DFT results

r²SCAN ΔSCF on r²SCAN+rVV10 geometries run on am-SiO2 with a surface OH concentration of 4.1 per nm², Cl atom (in Cl3Nb; bonded to Nb; accepting an H bond from O; Cl-Nb 2.37 Å) of the adsorbed product of the step O-H* + O-NbCl4* → (O)2NbCl3* + HCl (earlier: NbCl5 binds at O-H and loses Cl as HCl), coverage 0.69 × 10¹⁴ cm⁻² (remark: its lab check passed, but had no case like this; one small patch, and a learned potential made the glass; the surface is metastable, as it has a lower form; the product may have lower forms) finished: BE(Cl 2p3/2) relative to E_vac of the surface prior to adsorption (single-line experimental calibration) = 204.71 eV
PBEsol ΔSCF on r²SCAN+rVV10 geometries run on clean Ta(110) surface, Cl atom (bonded to 3 Ta of the surface) of reacted AlMe2Cl (split into C2H5Al (on Ta), H (on Ta) and Cl (on Ta)), coverage 0.81 × 10¹⁴ cm⁻² (remark: its lab check passed, but had no case like this; other products may be lower) finished: EB(Cl 2p3/2) (EF = 0, calibrated to one experimental line) = 199.79 eV
PBEsol ΔSCF on r²SCAN+rVV10 geometries run on hydroxylated anatase TiO2(001), with 4.7 terminal OH per nm², Cl atom (bonded to Si) of intact adsorbed SiHCl3, coverage 0.78 per nm² (remark: its lab check passed, but had no case like this; the real surface's full reconstruction is left out) finished: BE(Cl 2p3/2) relative to E_vac of the surface prior to adsorption (single-line experimental calibration) = 205.07 eV
r²SCAN ΔSCF on HSE06 geometries run on Al2O3 on InGaZnO4 (both amorphous), added Cl atom (bonded to 1 Al at 2.18 Å and 1 In at 2.58 Å with an angle of 108°; 2.1 Å into the amorphous Al2O3 from the interface) at an O vacancy with added Cl (charge +1; 2.1 Å into the amorphous Al2O3 from the interface) in a stack (remark: atoms' shifts narrowly missed their lab check; one small model of the interface; includes a wider rearrangement of the stack) finished: core-level Cl 2p3/2 binding energy (on a scale that puts the mean O 1s line of the amorphous Al2O3 at 531 eV, calibrated to one measured line of each element) = 199.81 eV
r²SCAN ΔSCF on r²SCAN+rVV10 geometries run on dimerized Ge(100) (2×1) fully covered by OH/H pairs, one per dimer, with the OH groups in line along one side of the row, Cl atom (in Cl3Hf; bonded to Hf; one of 3 alike) of reacted HfCl4 (split into Cl3HHfO (with OH from the slab, on O) and Cl (on Ge)), coverage 0.78 × 10¹⁴ cm⁻² (remark: its lab check passed, but had no case like this; other products may be lower) finished: BE(Cl 2p3/2) relative to E_vac of the surface prior to adsorption (single-line experimental calibration) = 203.66 eV
PBEsol ΔSCF on r²SCAN+rVV10 geometries run on bare hexagonal La2O3(0001), Cl atom (in Cl4Si2; bonded to Si; one of 2 alike) of reacted Si2Cl6 (split into Cl4Si2 (on La and O) and 2 × Cl (on La)), coverage 0.83 per nm² (remark: its lab check passed, but had no case like this; other products may be lower; a little less sure, as it converged slowly) finished: BE(Cl 2p3/2) relative to E_vac of the surface prior to adsorption (single-line experimental calibration) = 204.16 eV
RPBE ΔSCF on r²SCAN+rVV10 geometries run on clean Co(0001) surface, Cl atom (in Cl4W; bonded to W) of the adsorbed product of the step WCl5 → WCl4* + Cl*, coverage 1.19 × 10¹⁴ cm⁻² (remark: its lab check passed, but had no case like this; the program warned about the relaxation's electronic state; the product may have lower forms) finished: EB(Cl 2p3/2) (EF = 0, calibrated to one experimental line) = 198.26 eV
PBEsol ΔSCF on r²SCAN+rVV10 geometries run on AlN (0001) face with adsorbed fluorine (F/top-layer Al atomic ratio = 0.75), Cl atom (bonded to Al of the surface) of reacted SiH2Cl2 (split into ClH2Si (on Al and F) and Cl (on Al)), coverage 1.00 × 10¹⁴ cm⁻² (remark: its lab check passed, but had no case like this; the slab has an unscreened polarization field; the slab's own field lowers the top's lines by roughly 0.55 eV against the substrate's; other products may be lower) finished: BE(Cl 2p3/2) relative to E_vac of the surface prior to adsorption (single-line experimental calibration) = 204.35 eV
RPBE ΔSCF on r²SCAN+rVV10 geometries run on bare cubic TaN(100), distorted, Cl atom (bonded to W) of intact adsorbed WCl5, coverage 0.65 per nm² (remark: its lab check passed, but had no case like this; the thin slab distorts; the surface is metastable, as it has a lower form; the slab is probably too thin, so it may be 0.4 eV off) finished: EB(Cl 2p3/2) (EF = 0, calibrated to one experimental line) = 197.75 eV
r²SCAN ΔSCF on r²SCAN+rVV10 geometries run on (111) surface of TiN with a full NH overlayer where the next nitrogen layer would lie, Cl atom (in ClF, which has no bond to the surface; bonded to F; accepting 2 H bonds from N) of reacted ClF3 (split into ClF2 (on Ti) and F (on Ti)), coverage 1.08 × 10¹⁴ cm⁻² (remark: its lab check passed, but had no case like this; an idealized termination; other products may be lower; a charge-transfer final state, so the main line may lie higher) finished: EB(Cl 2p3/2) (EF = 0, calibrated to one experimental line) = 198.94 eV
r²SCAN ΔSCF on r²SCAN+rVV10 geometries run on pristine (-111) facet of m-HfO2, Cl atom (in Cl5W; bonded to W, and to Hf of the surface; one of 2 alike) of reacted WCl6 (split into Cl5W (on Hf and O) and Cl (on Hf)), coverage 0.76 × 10¹⁴ cm⁻² (remark: its lab check passed, but had no case like this; other products may be lower) finished: BE(Cl 2p3/2) relative to E_vac of the surface prior to adsorption (single-line experimental calibration) = 204.10 eV
r²SCAN ΔSCF on r²SCAN+rVV10 geometries run on bare α-Al2O3(0001), Cl atom (in Cl5W; bonded to W; one of 3 alike) of reacted WCl6 (split into Cl5OW (with O from the slab, on Al) and Cl (on Al)), coverage 0.73 per nm² (remark: its lab check passed, but had no case like this; other products may be lower; less sure, as electrons probably drifted into a level that the hole pulls down) finished: BE(Cl 2p3/2) relative to E_vac of the surface prior to adsorption (single-line experimental calibration) = 204.61 eV